| crystal | symmetry | system | method | remark | E_surf [J/m²] |
|---|---|---|---|---|---|
| Pb2CdSTe2(11-20) surface | P-3m1, no. 164 | 10.8 Å thin film | r2SCAN | - | 0.28 |
| Ir3Rh | I4/mmm | (100) surface, 7.6 Å film | r²SCAN+rVV10 | - | 3.55 |
| SrCu4Sn2(1 0 1) surface | I4/mcm, no. 140 | 5.6 Å thin film | rev-vdW-DF2 | doubtful: it includes the strain energy of another functional's geometry | 0.88 |
| BaPd4Ge4(0 0 1) surface | I4/m, no. 87 | 7.2 Å thin film | MACE-MPA-0 (machine-learned potential) | - | 0.67 |
| Pt3Al(3 1 1) surface | Pm-3m, no. 221 | 5.8 Å thin film | r²SCAN+rVV10 | doubtful: the cells may differ in a second way, such as a distortion that only some of them made, so their differences needn't come from the stated change | 2.38 |
| NbPtAu(0 0 1) surface | Cmcm, no. 63 | 9.2 Å thin film | MS1 | doubtful: it includes the strain energy of another functional's geometry | 2.10 |
| ZrP2O7 | Pnnm | (001) surface, 8.2 Å film | r2SCAN | - | 1.35 |
| CaPtZn3(1 1 0) surface | Cmcm, no. 63 | 10.3 Å thin film | PET-OMAD-S (machine-learned potential) | - | 0.95 |
| LaPt(1 1 0) surface | Fm-3m, no. 225 | 16.8 Å thin film | r²SCAN+SOC | - | 1.08 |
| ScO(11-20) surface | R-3m, no. 166 | 4.9 Å thin film | WC | doubtful: it includes the strain energy of another functional's geometry | 1.41 |
| La6RhCo2(11-20) surface | P-31m, no. 162 | 3.5 Å thin film | PET-OMat-S (machine-learned potential) | - | 0.86 |
| PdZn3(1 1 1) surface | Pm-3m, no. 221 | 6.6 Å thin film | WC | doubtful: it includes the strain energy of another functional's geometry | 1.10 |